Bi3NiPt2Lu3 in #44 by PET-OMat-S+D3(BJ) (machine-learned potential) → formation energy per atom -0.9 eV per atom
6H-zinc(II) sulfide, neutral Zn vacancy defect (site 3 of 3), sulfur-rich, 36 atoms/cell by DFT-LDA → defect formation enthalpy ΔHf 2.3 eV
ordered Si0.5Ge0.5 in #24, Sb at the Si position (site 2 of 2), on 1 of 16 sublattice sites by WC (remark: doubtful: it includes the strain energy of another functional's geometry) → substitutional energy 1.0 eV
Al4Fe2Be5 in #12 by GGA-PBE → lattice parameter a 7.552 Å, lattice parameter b 4.387 Å, c 7.830 Å
Sn2Pb2SeS3 in #42 by rev-vdW-DF2 (remark: doubtful: it includes the strain energy of another functional's geometry) → formation energy per atom -0.6 eV per atom
Mo3NbS8 in #25, Sb at the S position (site 1 of 4), on 1 of 16 sublattice sites by PET-OMat-S (machine-learned potential) (remark: doubtful: it includes the strain energy of another functional's geometry) → substitutional energy 2.0 eV
Ga2Y(11-20) surface in #191, 12.7 Å thin film by GGA-PBE → surface energy 1.2 J/m^2
LaRbO2(11-20) surface in #166, 5.6 Å thin film by CHGNet 0.3.0 (machine-learned potential) → surface energy 0.6 J/m^2
Al3NP2(11-20) surface in #156, 7.2 Å thin film by HSE → VBM depth below vacuum 6.0 eV
Rb5CsO2Br2 in #139 by GGA-PBE → harmonic mean of the directional hole effective masses 0.866 mₑ
HfTa2Mo2WC6 in Pm by PET-OMat-S (machine-learned potential) → ω_max(Γ) of the simulation cell 677.7 1/cm, E_mix (ref. HfTa2Mo3C6 and HfTa2W3C6, both Pm) -1.455 meV/atom
Pd in Fm-3m, (001) surface, 5.9 Å film by revPBE (remark: doubtful: it includes the strain energy of another functional's geometry) → surface energy 1.4 J/m^2 [experiment: Pd (fcc, Fm-3m): mean surface energy = 2.1 J/m²]
Al2InN3, film with its surfaces parallel to the (11-20) planes, ~10 Å thick, indexed on the ordered crystal's axes, outermost In replaced by Y by HSE06@PBE → VBM depth below vacuum 4.8 eV
aluminium antimonide (AlSb), (110) surface plane, 13.1 Å thin film by HSEsol → electron affinity 4.1 eV [experiment: electron affinity = 3.65 eV (single crystal, (110) face, photoelectric threshold minus gap)]
ordered In0.25Al0.75P in #121, neutral In antisite on the Al site (site 2 of 2), 32-atom cell, chemical potentials of the pure elements by MACE-MPA-0 (machine-learned potential) → defect formation enthalpy ΔHf 1.0 eV
MoW6 in #148 by MACE-MPA-0 (machine-learned potential) → volume 16 Å³ per atom
Ga2Al6PAs7 in #8 by HSE06@PBE → computed band gap 2.1 eV
BZO (BaZrO3) in #140 by GGA-PBEsol → formation energy per atom -3.4 eV per atom [experiment: BaZrO3 (Pm-3m): formation enthalpy = -1779.5 kJ/mol (298 K)]
3R-NbS2 in R3m, sheet, 3 layers by SCAN → vacuum work function 6.2 eV
W3MoTe7Se in Pm by MACE-MPA-0 (machine-learned potential) (remark: doubtful: it includes the strain energy of another functional's geometry) → formation energy per atom -0.2 eV per atom
In4Al2P2As3Sb in #1 by PBEsol+D3 → formation energy per atom -0.3 eV per atom
Sn2GeSi in R3m, (11-20) surface, 4.3 Å film, hydrogen-capped by GGA-PBE → surface energy referenced to the bulk and molecular H2 0.328 J/m^2
cadmium(II) iodide (CdI2) in #166, freestanding sheet, 3-layer stack by PBE+D3(BJ) → cleaving energy 0.2 J/m^2
ThS in Fm-3m, (110) surface, 6.0 Å film by DFT-LDA (remark: doubtful) → mean density of states in a window of roughly ±0.2 eV centred on EF 1.050 states/eV per atom